DFT results

When tetragonal SrGa4 in #139 is calculated with PBE, the net moment is 0.0 μB/atom.